Simulation summary

ordered MgIn$_{0.8}$Al$_{0.2}$ (space group P4/mmm), (101)-oriented surface, d$_{slab}$ = 9.4 Å
functional: HSE
remark: doubtful: it includes the strain energy of another functional's geometry
surface energy γ: 0.71 J/m²

Cd$_3$SeTe$_2$ (space group Cc), (010)-oriented surface, d$_{slab}$ = 6.7 Å
functional: SOGGA
remark: doubtful: it includes the strain energy of another functional's geometry
surface energy γ: 0.32 J/m²

InGaTe$_3$ (space group Cc), (010)-oriented surface, d$_{slab}$ = 12.8 Å
functional: PET-OMat-S+D3(BJ) (machine-learned potential)
surface energy γ: 0.39 J/m²

K$_2$CdGeSe$_4$ (space group I$\bar{4}$2m), (001)-oriented surface, d$_{slab}$ = 6.8 Å
functional: GGA-PBEsol
surface energy γ: 0.68 J/m²